Simulation summary

α-cristobalite SiO2(101) with 4.9 Q3 silanols (single Si-OH) per nm², reaction O-InMe2* + O3 → O-InMe(CH2-OOOH)* (oxidant's insertion; following O-H* + InMe3 → O-InMe2* + CH4; the grafted In is bonded to one O and one OH of the surface), 1.63 nm² cell by r²SCAN+rVV10 -> transition-state interatomic distance of the C–O bond made in the reaction 3.19 Å, transition-state interatomic distance of the H–O bond made in the reaction 1.22 Å, TS bond length of the C–H bond that is cleaved 1.34 Å, minimum possible magnitude of the imaginary frequency at the saddle point 1060 cm-1